First-principles data

Hf3VC4 (Pm-3m), Mn substituting for Hf, 1 in 12 | HISS | density of states within about 0.4 eV of the Fermi level 0.093 states/eV per atom | spin polarisation near the Fermi level 15.81 % | net spin moment of the cell 6.82 μB | largest spin moment on one atom 3.414 μB
Zr2Sn (Pnma, #62), Zr_i^0, 24 atoms per supercell | HSE06 | density of states within about 0.4 eV of the Fermi level 0.581 states/eV per atom
Pt2B (P63/mmc), Na substituting for Pt, 1 in 16 | PBEsol | density of states within about 0.4 eV of the Fermi level 0.446 states/eV per atom
NbWCo6 (P-6m2, #187), C_i^0, 24 atoms per supercell | HSE06 | density of states within about 0.4 eV of the Fermi level 0.285 states/eV per atom | spin polarisation near the Fermi level 24.57 % | net spin moment of the cell 13.86 μB | largest spin moment on one atom 1.343 μB
SrCa2Ga2 (I4/mmm, #139), La_Sr, 1 out of 5 | PBEsol | density of states within about 0.4 eV of the Fermi level 0.910 states/eV per atom
Ba2CaPt7B2 (C2/m, #12) | PBEsol | density of states within about 0.4 eV of the Fermi level 0.238 states/eV per atom
Ti5Se8 (C2/m, #12), V_Ti^0 (site 2 of 3), 26 atoms per supercell | r2SCAN | density of states within about 0.4 eV of the Fermi level 0.451 states/eV per atom
TaNbW2 (F-43m, #216) | LDA | density of states within about 0.4 eV of the Fermi level 0.673 states/eV per atom | shear modulus (Hill average) 90.61 GPa | Young's modulus (Hill average) 244.4 GPa | elastic constant C11 427.2 GPa | elastic constant C12 190.1 GPa | elastic constant C44 75.61 GPa
CaAu4P2 (P42/mnm) | MS-B86bl | density of states within about 0.4 eV of the Fermi level 0.207 states/eV per atom
Mo2Mn2CrFe (C2/m, #12) | PBEsol | density of states within about 0.4 eV of the Fermi level 1.272 states/eV per atom | energy of mixing from Mo2Cr3Fe and Mo2Mn3Fe in the R-3m structure -9.584 meV/atom
Nb6CP2 (C2/m, #12), V_Nb^0 (14-fold site), 27 atoms per supercell | HSEsol | density of states within about 0.4 eV of the Fermi level 0.375 states/eV per atom
Ti2RuNi2Al5 (P4/mmm, #123), Cd_Al (13-fold site), 1 out of 20 | PBEsol | density of states within about 0.4 eV of the Fermi level 0.637 states/eV per atom
WFeCo2 (P4/mmm) | HISS | density of states within about 0.4 eV of the Fermi level 0.200 states/eV per atom
Zr4FeCo (I422, #97), V_Zr^0, 24 atoms per supercell | BEEF-vdW | density of states within about 0.4 eV of the Fermi level 1.134 states/eV per atom
CaCu11Si (P-1, #2), V_Cu^0 (next to 1 Ca, 12 Cu and 1 Si), 26 atoms per supercell | HSE06 | density of states within about 0.4 eV of the Fermi level 0.242 states/eV per atom
YRuGa5 (P4/mmm), Co substituting for Ru, 1 in 4 | r2SCAN | density of states within about 0.4 eV of the Fermi level 0.305 states/eV per atom
FePt4Ni3 (P4mm, #99) | TM | density of states within about 0.4 eV of the Fermi level 1.089 states/eV per atom | spin polarisation near the Fermi level -40.74 % | largest spin moment on one atom 3.114 μB
CoPt6Sn (P4/mmm, #123), Pt_Co^0, 32 atoms per supercell | r²SCAN+rVV10 | density of states within about 0.4 eV of the Fermi level 0.808 states/eV per atom | spin polarisation near the Fermi level 0.90 % | largest spin moment on one atom 2.420 μB
Y2RuPt3Ga4 (P-4m2, #115), V_Ga^0 (site 1 of 3), 30 atoms per supercell | BEEF-vdW | density of states within about 0.4 eV of the Fermi level 0.516 states/eV per atom
CoCu5Sn6 (R-3, #148), Li_Cu (site 1 of 3), 1 out of 20 | PBEsol | density of states within about 0.4 eV of the Fermi level 0.458 states/eV per atom
CaAu3Sn3 (P2_1/m, #11) | r2SCAN | density of states within about 0.4 eV of the Fermi level 0.377 states/eV per atom
Ca2LaCu4Si4 (C2/m, #12) | WC | density of states within about 0.4 eV of the Fermi level 0.453 states/eV per atom
beta-PdCu, As_Pd, 1 out of 16 | r²SCAN+SOC (remark: doubtful) | density of states within about 0.4 eV of the Fermi level 0.577 states/eV per atom
TaSi2C3 (Cm, #8), W_Ta (site 2 of 2), 1 out of 6 | OFR2 | density of states within about 0.4 eV of the Fermi level 0.251 states/eV per atom
W2TiMoSe8 (Cm, #8) | rVV10 | density of states within about 0.4 eV of the Fermi level 0.369 states/eV per atom
Nb6InS8 (P3), neutral S vacancy (site 2 of 4), 30-atom cell | OFR2 | density of states within about 0.4 eV of the Fermi level 0.365 states/eV per atom
Fe3Ge (Fm-3m, #225), In_Fe (next to 4 Fe and 4 Ge), dopant: In, 4.17% | optPBE-vdW | density of states within about 0.4 eV of the Fermi level 0.865 states/eV per atom | spin polarisation near the Fermi level -4.88 % | largest spin moment on one atom 2.513 μB
Ti6CSb2 (P-62m, #189), N_i^0, 27 atoms per supercell | r2SCAN | density of states within about 0.4 eV of the Fermi level 0.721 states/eV per atom
Ba3Co4Ge4 (I-43m, #217) | SOGGA | density of states within about 0.4 eV of the Fermi level 0.820 states/eV per atom
Ti5Ge3N (P63/mcm), neutral O interstitial, 36-atom cell | PBEsol | density of states within about 0.4 eV of the Fermi level 0.525 states/eV per atom
Sn3Te4 (R-3m, #166), Bi_Sn (site 2 of 2), 1 out of 12 | r²SCAN+rVV10 | density of states within about 0.4 eV of the Fermi level 0.459 states/eV per atom
CsCl-type cobalt monosilicide (Pm-3m, #221) | r2SCAN | density of states within about 0.4 eV of the Fermi level 0.493 states/eV per atom | spin polarisation near the Fermi level -63.47 % | largest spin moment on one atom 0.963 μB